NiCaF₆ [R3̄] | GGA-PBEsol | formation energy from the elements: -2.39 eV per atom
CuRu₂Ti₃ [P4/mmm] | GGA-PBEsol (remark: without LO-TO splitting) | top zone-centre optical mode: 317 1/cm
Pd₃Mo [Pmmn] | SevenNet-0 (machine-learned potential) (remark: without LO-TO splitting) | top zone-centre optical mode: 190 1/cm
Au6Sb3Te2Se [Cm] | DFT-LDA | density of states within about 0.4 eV of the Fermi energy: 0.421 states/eV per atom